PET-OMat-S (machine-learned potential) gives Al<sub>2</sub>In<sub>3</sub>N<sub>6</sub>Sc [Cm, no. 8] a shear modulus (Hill average) of 63.86 GPa, a Young's modulus (Hill average) of 166.4 GPa, a highest zone-centre vibration of the computed cell of 693.5 cm⁻¹, a Poisson's ratio (Hill average) of 0.303, a longitudinal speed of sound in a polycrystal of 6.549 km/s and a transverse speed of sound in a polycrystal of 3.483 km/s.